Simulation summary

With r²SCAN, we obtain for PdBa3NaO6 (R-3c, rhombohedral) a quadratic spin-wave dispersion coefficient of 467 meV Å² and an exchange stiffness parameter of 1.1 pJ/m.
With r²SCAN, we obtain for Ni5ZnSe8 (F-43m, cubic) a quadratic spin-wave dispersion coefficient of 1600 meV Å² and an exchange stiffness parameter of 5.4 pJ/m.
Calculations on Rh2Ni7Y3 (R-3m, rhombohedral) with r²SCAN yield a quadratic spin-wave dispersion coefficient of 756 meV Å² and an exchange stiffness parameter of 4.9 pJ/m.
Calculations on Co4TaSc (F-43m, cubic) with r²SCAN yield a quadratic spin-wave dispersion coefficient of 341 meV Å² and an exchange stiffness parameter of 7.4 pJ/m.
With r²SCAN, we obtain for PaLa6O12 (R-3, rhombohedral) a quadratic spin-wave dispersion coefficient of 752 meV Å² and an exchange stiffness parameter of 0.94 pJ/m.
With r²SCAN, we obtain for Co4HfSc (F-43m, cubic) a quadratic spin-wave dispersion coefficient of 317 meV Å² and an exchange stiffness parameter of 6.3 pJ/m.
Calculations on Ru3V2Ge (Cmmm, orthorhombic) with r²SCAN yield a quadratic spin-wave dispersion coefficient of 1120 meV Å² and an exchange stiffness parameter of 3.9 pJ/m.
With r²SCAN, we obtain for Ac2SrK3O6 (C2/m, monoclinic) a quadratic spin-wave dispersion coefficient of 269 meV Å² and an exchange stiffness parameter of 0.46 pJ/m.